DFT results

We ran PBEsol on an ultrathin sheet of SiTe and found that its E_vac − E_CBM is 4.06 eV.
We ran BLYP on the (11-20) surface plane of Na4AgCl5 (R-3m) (slab thickness = 5.9 Å) and found that its E_vac − E_CBM is 1.88 eV.